DFT results

* orthorhombic YPdAl: DFT (PBEsol) density of states within about 0.4 eV of the Fermi level 0.537 states/eV per atom
* InAlTe3 (R3m), cobalt atom occupying an aluminum lattice site, 1 in 7: HSE06 hybrid DFT (remark: doubtful: the result may have an error that comes from the set-up or the analysis) density of states within about 0.4 eV of the Fermi level 0.023 states/eV per atom